Computed values

MACE-MPA-0 (machine-learned potential) gives SrPdO3 in #12 (remark: without LO-TO splitting) a maximum zone-center phonon frequency (no LO-TO splitting) of 586 cm-1. PET-OMAD-S (machine-learned potential) predicts that Ga2AlP2As in Cm (remark: without LO-TO splitting) has a maximum zone-center phonon frequency (no LO-TO splitting) of 425 cm-1.